compound & space group & case & functional & remark & result \\
\hline
carbon & Fd$\bar{3}$m & O$_\text{C}$, net spin 0 μB at charge +2 and 1 μB at charge +1 & HISS & - & mass-weighted atomic displacement between the relaxed +2 and +1 charge states 1.51 amu^½ Å; peak atomic displacement for the +2/+1 charge-state pair 0.28 Å \\
reaction Cu(hfac)2(g) + 2 Al(CH3)3(g) + 21/2 H2(g) → CuAl(s) + Al(hfac)(CH3)2(g) + CH3CCH(g) + C2H4(g) + 4 CH4(g) + 2 H2O(g) + 6 HF(g) & - & hfac: hexafluoroacetylacetonate & rev-vdW-DF2 & this method missed its lab check, putting depositions too far uphill & reaction energy (electronic) -8.66 eV; Δ$_{r}$G at 200 °C, p$_{i}$ = 1 bar for every gas -8.92 eV; Δ$_{r}$G at 300 °C, p$_{i}$ = 1 bar for every gas -9.27 eV; Δ$_{r}$G at 400 °C, p$_{i}$ = 1 bar for every gas -9.59 eV \\
gas-phase oxidative addition Rh(MeCp) + CH3CH2I → Rh(C2H5)(MeCp)I & - & - & ωB97M-V//ωB97X-D3(BJ) & this method missed its lab check on transition metals' reaction enthalpies & enthalpy change of the reaction at 298 K -252.2 kJ mol⁻¹; reaction Gibbs energy Δ$_{r}$G at 100 °C and 1 bar -176.3 kJ mol⁻¹; reaction Gibbs energy Δ$_{r}$G at 200 °C and 1 bar -155.6 kJ mol⁻¹; reaction Gibbs energy Δ$_{r}$G at 300 °C and 1 bar -134.9 kJ mol⁻¹; reaction Gibbs energy Δ$_{r}$G at 400 °C and 1 bar -114.4 kJ mol⁻¹ \\
5-atom Ir cluster on the bare m-WO$_{3}$(001) surface & - & lowest form found, unreacted with the surface & rev-vdW-DF2 & the same calculation in r2SCAN+rVV10 missed its lab check; an atom lies within the surface & binding energy per atom relative to isolated adatoms (positive = bound) 1.34 eV; energy cost of splitting off one atom as an isolated adatom 1.83 eV \\
Si/Ti-terminated Ti$_{5}$Si$_{3}$(0001) with N at the transition state for inward diffusion & - & the most weakly bound atom of an adsorbed layer of 4.2 N atoms/nm² (2 per cell), with the others left on the surface, between its most stable site on the surface and that up to 2.15 Å deep & rev-vdW-DF2 & a whole plane shifted sideways, so it may depend on the slab's size & vertical position of N above the clean surface's outermost atoms -1.63 Å; d$_{min}$(N–Si) 1.78 Å; d$_{min}$(N–Ti) 1.85 Å; distance between N and its nearest N neighbour in the adsorbed layer 3.18 Å; N Bader charge -1.86 e \\
niobium disilicide & P6$_{2}$22 & Ir$_\text{Si}$ & RPBE on r²SCAN geometries & not checked against measurements & dissolution energy of Ir with elemental bulk Ir and Si as reference states 1.24 eV \\
monoclinic hafnium oxide & - & (C$_\text{O}$ + Sc$_\text{Hf}$) complex, charge 0, spin 1/2, on the O site with 3 Hf at a mean 2.08 Å, about C1 symmetry, nucleus: O with 1 C at 1.39 Å, 1 Sc at 2.11 Å and 2 Hf at 2.23 to 2.73 Å, 1.39 Å from the atom with the most spin & r²SCAN on HSE06 geometries & in a test radical the isotropic part was over 25% off the all-electron value & ¹⁷O A$_{iso}$ -24.2 MHz; uniaxial hyperfine constant b of the oxygen-17 nucleus (A∥ = a + 2b) -17.4 MHz \\
bare Si0.5Ge0.5(100), with buckled dimers (p(2×2)) & - & surface Ge atom (bonded to 2 Si and Ge, and to Zr of the adsorbate; 0.2 Å below the adsorbate-free surface's top heavy atom; one of 2 alike) beside intact adsorbed ZrCl4, coverage 0.82 per nm² & r²SCAN on r²SCAN+rVV10 geometries & one random arrangement of the alloy & Q$_{Bader}$ of Ge (ground state) -0.28 e; final-state partial charge on Ge from Bader analysis, including the charge of the core hole -0.67 e \\
Bi-doped Si$_{3}$Ge (P-4m2, 1.04% of Si sites substituted, 3.8×10²⁰ cm⁻³) & - & ordered alloy, periodic array of neutral dopants, site beside 2 Si and 2 Ge, at the undoped r2SCAN lattice, site symmetry mm2, no spin-orbit coupling & r2SCAN & the same calculation in HSE06 missed its lab check; another form is close in energy, and other methods may prefer it & optical effective mass of the undoped host in the rigid-band approximation at the same electron concentration 0.432 m₀; unscreened plasma energy of the undoped host in the rigid-band approximation at the same electron concentration 1.10 eV \\
2H-molybdenum disulfide & - & (O$_\text{S}$ + Ta$_\text{Mo}$) complex, 2H polytype, at the measured lattice, charge -1, atom: Mo with 1 O at 2.08 Å and 5 S at 2.39 to 2.42 Å, 2.1 Å from the defect & HSE06 ΔSCF on r²SCAN geometries & such values missed their lab check, which had only other elements & Mo 3d binding energy shift with respect to the pristine bulk -0.29 eV \\
TaAl3 & I4/mmm & (101) surface, D022 structure, 17.5 Å slab, relaxed in the 1×1 cell, cut between atomic planes 0.87 Å apart, with Al outermost on both sides, on one of the slab's two faces, for the outermost Al atom & r2SCAN & r2SCAN probably overstates the clean faces' magnetism & nearest-neighbour Al-Al distance, smaller of 2 distinct values 2.644 Å; nearest-neighbour Al-Al distance, larger of 2 distinct values 2.712 Å; local magnetic moment, smaller of 2 distinct values 0.02 μB; maximum of the 2 distinct atomic moments 0.09 μB \\
HfZrO4 & Pc & N on O's site next to Sc on Hf's site, polar orthorhombic phase, Hf and Zr in alternate (001) planes, charge +1, spin 1/2, on the O site with 2 Hf and 1 Zr at a mean 2.11 Å, about C1 symmetry, nucleus: Zr with 7 O at 2.04 to 2.44 Å, 3.25 Å from the atom with the most spin & HSE06 & the isotropic part is numerically unsure by about 3 MHz; the isotropic part lacks core polarization & ⁹¹Zr principal hyperfine coupling constant of smallest magnitude -11.1 MHz; A(⁹¹Zr) principal value (middle in magnitude) -11.3 MHz; A(⁹¹Zr) principal value (largest in magnitude) -17.4 MHz \\